Computed values

Compound & System & Functional & Remark & Result \\
\hline
hydroxyl-covered β-Ga$_{2}$O$_{3}$(010) slab with 5.8 terminal and 5.8 bridging OH per nm² of surface & surface Ga atom (bonded to 4 O, and to O of the adsorbate; 1.9 Å below the adsorbate-free surface's top heavy atom) beside the adsorbed product of the step OH* + EtOH → OEt* + H2O, adsorbed at a surface density of 0.73 × 10¹⁴ per cm² & PBEsol ΔSCF on r2SCAN+rVV10 geometries & its lab check passed, but had no case like this; the product may have lower forms & core-level Ga 2p3/2 binding-energy shift (relative to the substrate's own line) 0.09 eV \\
bare, unpassivated (10$\bar{1}$0) GaN & surface Ga atom (bonded to 3 N, and to Cl of the adsorbate; 0.1 Å below the adsorbate-free surface's top heavy atom; one of 2 alike) beside reacted Si2Cl6 (split into Cl4Si2 (on Ga and N) and 2 × Cl (on Ga)), adsorbed at a surface density of 1.01 × 10¹⁴ per cm² & r2SCAN ΔSCF on r2SCAN+rVV10 geometries & its lab check passed, but had no case like this; other products may be lower & core-level Ga 2p3/2 binding-energy shift (relative to the substrate's own line) 1.24 eV; initial-state part of the Ga 2p3/2 shift (relative to the substrate's own line) 1.20 eV; final-state (screening) part of the Ga 2p3/2 shift (relative to the substrate's own line) 0.04 eV \\